According to LAK on r2SCAN geometries, an In atom (bonded to 6 O at 2.10 to 2.65 Å) in low-density amorphous structure of InGaZnO₄ at 4.75 grams per cubic centimetre (defect-free, melt-quenched sample 2) (remark: such values missed their lab check, which had only other elements; a learned potential made the glass) has a quadrupole coupling C_Q of ¹¹⁵In of 299 MHz.